Computed values

According to r2SCAN ΔSCF, a vacancy–vacancy defect pair (V$_{\mathrm{O}}$–V$_{\mathrm{O}}$) in quartz-type GeO$_{2}$ (charge +2, atom: Ge with 2 O at 1.80 to 1.83 Å, 1.3 Å from the defect) (remark: such values missed their lab check) has a final-state (screening) part of the Ge 2p shift (relative to the perfect crystal) of 0.12 eV.